Formula; Symmetry; Method; Result
Cu₂InSnSe₄; I4̄2m; r²SCAN+rVV10; "field gradient Vzz (Cu) -0.48 ×10²¹ V/m²; field gradient's asymmetry (Cu) 0.00; quadrupole coupling size (Cu) 2.54 MHz; highest NQR line (Cu) 1.27 MHz; field gradient Vzz (In) -3.10 ×10²¹ V/m²; field gradient's asymmetry (In) 0.00"
Sr(IO3)2·H2O; C2/c; r2SCAN meta-GGA; "field gradient Vzz (Sr) 8.40 ×10²¹ V/m²; field gradient's asymmetry (Sr) 0.09; quadrupole coupling size (Sr) 62.0 MHz; highest NQR line (Sr) 10.3 MHz; field gradient Vzz (H) 3.72 ×10²¹ V/m²; field gradient's asymmetry (H) 0.12"
SiAsTe₃; R3̄; r²SCAN+rVV10; "field gradient Vzz (Te) 27.4 ×10²¹ V/m²; field gradient's asymmetry (Te) 0.25"
Rb₃NaMn₂Br₈; P3̄m1; r²SCAN+U+rVV10; "field gradient Vzz (Na) -0.26 ×10²¹ V/m²; field gradient's asymmetry (Na) 0.00; quadrupole coupling size (Na) 0.656 MHz; highest NQR line (Na) 0.328 MHz; field gradient Vzz (Mn) -3.35 ×10²¹ V/m²; field gradient's asymmetry (Mn) 0.00"
Ca₂LaAg₄; Immm; r2SCAN meta-GGA; "field gradient Vzz (Ca) -0.32 ×10²¹ V/m²; field gradient's asymmetry (Ca) 0.14; quadrupole coupling size (Ca) 0.313 MHz; highest NQR line (Ca) 0.067 MHz; field gradient Vzz (La) 2.44 ×10²¹ V/m²; field gradient's asymmetry (La) 0.90"
Ag₄MgPd₃O₈; C2/m; r2SCAN meta-GGA; "field gradient Vzz (Mg) 1.14 ×10²¹ V/m²; field gradient's asymmetry (Mg) 0.01; quadrupole coupling size (Mg) 5.47 MHz; highest NQR line (Mg) 1.64 MHz"
Y8P3SeS4; R-3m; r2SCAN meta-GGA; "field gradient Vzz (P) -0.44 ×10²¹ V/m²; field gradient's asymmetry (P) 0.94; field gradient Vzz (Se) 1.73 ×10²¹ V/m²; field gradient's asymmetry (Se) 0.00"
Cd₃In₂Se₃S₃; R3; r²SCAN+rVV10; "field gradient Vzz (Cd) -8.12 ×10²¹ V/m²; field gradient's asymmetry (Cd) 0.34; field gradient Vzz (S) -9.33 ×10²¹ V/m²; field gradient's asymmetry (S) 0.66; quadrupole coupling size (S) 15.7 MHz; highest NQR line (S) 8.37 MHz"
Zr₆FePd₂; P6̄2m; r2SCAN meta-GGA; "field gradient Vzz (Fe) 4.76 ×10²¹ V/m²; field gradient's asymmetry (Fe) 0.00; field gradient Vzz (Pd) 6.81 ×10²¹ V/m²; field gradient's asymmetry (Pd) 0.00; quadrupole coupling size (Pd) 109 MHz; highest NQR line (Pd) 32.6 MHz"
RbTl₂ScF₆; P2₁/c; r2SCAN meta-GGA; "field gradient Vzz (Sc) 1.00 ×10²¹ V/m²; field gradient's asymmetry (Sc) 0.92; quadrupole coupling size (Sc) 5.34 MHz; highest NQR line (Sc) 1.04 MHz"
CaYZnAl; P4mm; r2SCAN meta-GGA; "field gradient Vzz (Zn) 2.10 ×10²¹ V/m²; field gradient's asymmetry (Zn) 0.00; quadrupole coupling size (Zn) 6.20 MHz; highest NQR line (Zn) 1.86 MHz; field gradient Vzz (Al) -1.08 ×10²¹ V/m²; field gradient's asymmetry (Al) 0.00"
HfPd₇; I4/mmm; r2SCAN meta-GGA; "field gradient Vzz (Hf) -2.06 ×10²¹ V/m²; field gradient's asymmetry (Hf) 0.00; quadrupole coupling size (Hf) 168 MHz; highest NQR line (Hf) 36.0 MHz"